Computed values

At the DFT-r2SCAN level, a TiHfCN(11-20) slab (space group No. 160) (d_slab = 6.3 Å) (remark: doubtful: it includes the strain energy of another functional's geometry) shows a surface energy per unit area of 3.26 J/m2.
According to DFT-PBEsol, a ZnSe(110) slab (d_slab = 8.0 Å) has a surface energy per unit area of 0.40 J/m2. Experimentally, the (110) surface of ZnSe (F-43m) has a surface energy of 0.6 J/m² ((110) face, fracture energy, fracture experiments).
According to DFT-PBEsol, the (110) surface of zinc-blende AlP (space group F-43m) (7.7 Å film) has a surface energy per unit area of 0.98 J/m2.
At the DFT-PBEsol level, a WMoC(001) slab (space group No. 18) (d_slab = 18.1 Å) shows a surface energy per unit area of 3.62 J/m2.